First-principles data

compound, space group, functional, remark, result
Pt2RhSb, "P4/mmm, No. 123", r2SCAN meta-GGA, -, spectral reflectance R(λ) at 450 nm 60 %; spectral reflectance R(λ) at 550 nm 62 %; spectral reflectance R(λ) at 633 nm 63 %; spectral reflectance R(λ) at 650 nm 63 %
Y2IrAl8, "P4/mmm, No. 123", r2SCAN meta-GGA, -, cell volume per atom 18.5 A^3/atom
C12H13ClN2OS, "P-1, No. 2", r2SCAN+rVV10, -, cell volume per atom 9.9 A^3/atom
LaMgAuAl2, "Imm2, No. 44", r2SCAN meta-GGA, -, E_form -0.61 eV per atom
CaO2, C2/c, r2SCAN meta-GGA, -, r2SCAN gap without SOC 3.71 eV
C8H18Cl2N2PtS2, "P-1, No. 2", r2SCAN+rVV10, -, cell volume per atom 10.6 A^3/atom
C3H6BrLiN2, "P2_1/c, No. 14", r2SCAN+rVV10 shifted to the HSE06 gap, -, static refractive index n(0) 1.61; optical permittivity ε_opt 2.58; optical constant n at 589 nm 1.63; long-wavelength birefringence 0.149; birefringence (λ = 589 nm) 0.159; νd 45
RbK4Ag3F12, "Im-3, No. 204", r2SCAN meta-GGA, -, magnetic polarization J 0.062 T; spin polarization at the Fermi level 100 %
hexagonal MnNiGa, P63/mmc, r2SCAN meta-GGA, "metallic, and in good metals electrons carry most of the heat", ratio of bulk to shear moduli (K/G) 2.05; longitudinal speed of sound 5.40 km s⁻¹; speed of sound (transverse waves) 2.94 km s⁻¹; Debye velocity 3.27 km s⁻¹; Debye characteristic temperature 415 K; minimum lattice thermal conductivity 1.1 W m⁻¹ K⁻¹
SrN2 (strontium diazenide), "P4_2/mnm, No. 136", r2SCAN meta-GGA, -, E_form -0.59 eV per atom
K6OTe2, "P-3m1, No. 164", r2SCAN+rVV10, -, number of 5p electrons per tellurium atom in filled states 5.3; centroid of the occupied Te 5p PDOS (E_VBM = 0) -0.85 eV
MgRh2Zn2, "P4/mbm, No. 127", r2SCAN meta-GGA, -, g(EF) 0.30 per eV per atom
HfIrSn, "P-62m, No. 189", r2SCAN meta-GGA, -, bare conduction-electron plasma energy Ep 2.96 eV; minimum Drude plasma frequency over polarization directions 0.85 eV; energy of the lowest plasmon mode 17.92 eV; solar-weighted absorptance of an optically thick sample 51 %; luminous transmittance of a 10 nm thick film 20 %; energy width ΔE of the hyperbolic window 0.49 eV
CuSc2NpO8, "C2/m, No. 12", r2SCAN meta-GGA, "Its Cu is formally divalent, but has no moment here. Opposed spins weren't tried, and may lie lower and have a far wider gap, so this state and its values may be false", me* 1.00 m_0
CsRb3Mg2Pb2, "Pm, No. 6", r2SCAN meta-GGA, -, number of 6p electrons per lead atom in filled states 4.0; centroid of the occupied Pb 6p PDOS (E_VBM = 0) -0.75 eV
Tl3ScNp2Te6, "C2/m, No. 12", r2SCAN+rVV10, -, VB1–VB2 splitting in the spin channel of the VBM 0.34 eV
Y5Ga2Al, "I4/mcm, No. 140", r2SCAN meta-GGA, -, avg. Bader vol. (Y) 20.1 Å3; avg. Bader vol. (Ga) 32.8 Å3; avg. Bader vol. (Al) 44.7 Å3
SrLaRh4, F-43m, r2SCAN meta-GGA, -, interband ε2 at 3 eV 15; interband ε2 at 5 eV 7.8
Ni3Au4, "I4/mmm, No. 139", r2SCAN meta-GGA, -, net μ_spin (SOC) 1.33 μB per formula unit
AgV2(PO4)3, "R-3c, No. 167", r2SCAN+U, -, rigidity modulus 49.0 GPa; E 132 GPa; Poisson's ratio 0.35; density 3.65 g cm⁻³; K 146 GPa; universal anisotropy factor AU 0.50
Ba2RhPd3Sn4, "P-4m2, No. 115", r2SCAN meta-GGA, -, interband ε2 at 3 eV 5.6; interband ε2 at 5 eV 6.5
Sr2Ni4GeAs3, "P-4m2, No. 115", r2SCAN meta-GGA, -, rigidity modulus 50.0 GPa; E 128 GPa; Poisson's ratio 0.28; density 6.87 g cm⁻³; K 99.0 GPa; universal anisotropy factor AU 0.23
antiperovskite Ti3TlN, -, r2SCAN meta-GGA, -, number of 3d electrons per titanium atom in filled states 2.8; occupied Ti 3d band center relative to the Fermi level -2.08 eV; number of 6s electrons per thallium atom in filled states 1.3; occupied Tl 6s band center relative to the Fermi level -8.26 eV; number of 6p electrons per thallium atom in filled states 2.7; occupied Tl 6p band center relative to the Fermi level -2.80 eV
MnAlGeO5, "Pnnm, No. 58", r2SCAN+U, -, ratio of bulk to shear moduli (K/G) 1.93; longitudinal speed of sound 7.29 km s⁻¹; speed of sound (transverse waves) 4.04 km s⁻¹; Debye velocity 4.50 km s⁻¹; Debye characteristic temperature 582 K; minimum lattice thermal conductivity 1.6 W m⁻¹ K⁻¹
ZrAgAu2, "Pmmn, No. 59", r2SCAN meta-GGA, -, zz component of the Zr electric-field-gradient tensor in its principal axis system 1.78 ×10²¹ V/m²; Zr quadrupolar asymmetry parameter ηQ 0.32; Zr NQCC (absolute value) 7.58 MHz; highest Zr NQR frequency 2.23 MHz; zz component of the Ag electric-field-gradient tensor in its principal axis system 2.50 ×10²¹ V/m²; Ag quadrupolar asymmetry parameter ηQ 0.36
ZrIrPt2, "P4/mmm, No. 123", r2SCAN meta-GGA, -, PDOS(EF) of zirconium 4d orbitals per eV per atom of Zr 0.13; PDOS(EF) of iridium 5d orbitals per eV per atom of Ir 0.95; PDOS(EF) of platinum 5d orbitals per eV per atom of Pt 0.72
Fe(OH)Br, C2/m, r2SCAN+U+rVV10, -, zz component of the H electric-field-gradient tensor in its principal axis system 4.15 ×10²¹ V/m²; H quadrupolar asymmetry parameter ηQ 0.02; H NQCC (absolute value) 0.287 MHz; highest H NQR frequency 0.216 MHz; zz component of the Br electric-field-gradient tensor in its principal axis system -3.54 ×10²¹ V/m²; Br quadrupolar asymmetry parameter ηQ 0.48
CsLuMnO3, "Cmcm, No. 63", HSE06 hybrid DFT, -, maximum absolute local magnetic moment on Mn (atomic-sphere integration) 3.81 Bohr magnetons
CrFe2B4, "Immm, No. 71", r2SCAN meta-GGA, -, cell volume per atom 7.9 A^3/atom
SnP2Se3S3, R3, r2SCAN+rVV10, -, E(VB) − E(VB−1) 0.41 eV
Cs2KRhH6, Fm-3m, r2SCAN meta-GGA, -, calculated min. direct gap 3.05 eV
Yb2Au, Pnma, r2SCAN meta-GGA, -, spectral reflectance R(λ) at 450 nm 62 %; spectral reflectance R(λ) at 550 nm 59 %; spectral reflectance R(λ) at 633 nm 58 %; spectral reflectance R(λ) at 650 nm 57 %